According to HSEsol, Pd2Co3Fe [P3m1] has a magnetic moment of 1.68 μB per atom. At the hybrid DFT (HSE06) level, the (001) surface of Sc5TiIn6 [Immm] (19.9 Å film) shows a magnetic moment of 0.26 μB per atom. At the DFT (PBEsol) level, the (11-20) surface of YFeGe2 [R-3m] (6.0 Å film) (remark: not the ground state) shows a magnetic moment of 0.45 μB per atom. At the DFT (r2SCAN) level, the (100) facet of FeLaGe3 [I4mm] (8.6 Å thick film) shows a magnetic moment of 0.31 μB per atom. According to r2SCAN+rVV10, the (110) facet of Co2VMg [P4/mmm] (6.1 Å thick film) (remark: doubtful) has a magnetic moment of 0.21 μB per atom. At the TASK level, PdGdKO3 [C2/m] shows a magnetic moment of 1.17 μB per atom. At the DFT (r2SCAN) level, the (110) facet of PdV [Pnma] (5.9 Å thick film) (remark: doubtful) shows a magnetic moment of 0.57 μB per atom. According to DFT (PBEsol), the (11-20) facet of Co3RhIr2 [P3m1] (5.3 Å thick film) has a magnetic moment of 0.96 μB per atom. At the DFT (PBEsol) level, the (11-20) facet of TiCrSiN [R3m] (4.3 Å thick film) shows a magnetic moment of 0.09 μB per atom. According to HSEsol, MnCo3Al4 [P4/mmm] has a magnetic moment of 0.43 μB per atom. At the hybrid DFT (HSE06) level, MnMgBr6 [P-1] shows a magnetic moment of 0.38 μB per atom. According to BEEF-vdW, the (10-10) facet of Ni3Sn-type InNi3 (4.6 Å thick film) has a magnetic moment of 0.24 μB per atom. At the HSE06+D3(BJ) level, a 2D sheet of Sn2VS4Se2 [C2/m] (2-layer-thick film) shows a magnetic moment of 0.11 μB per atom. At the DFT (r2SCAN) level, TlMoOI4 [C2] (remark: not the ground state) shows a magnetic moment of 0.14 μB per atom. At the DFT (PBEsol) level, tricobalt boride [Pnma] shows a magnetic moment of 0.85 μB per atom. In the lab, it shows a saturation moment per atom of 0.84 μB (Fe3C type, bulk magnetic measurements). At the hybrid DFT (HSE06) level, the (001) facet of trimanganese silicide [Pmmn] (4.2 Å thick film) (remark: doubtful: the cells may differ in a second way, such as a distortion that only some of them made, so their differences needn't come from the stated change) shows a magnetic moment of 2.73 μB per atom.